Formula; Space group; Case; Method; Result
In3Ga4P6As; Cm; -1.5% biaxial strain in the (100) plane; r²SCAN; theoretical energy band gap 1.45 eV
Ti2AlO; P63/mmc; -; GGA-PBEsol; V/N 12.6 Å^3/atom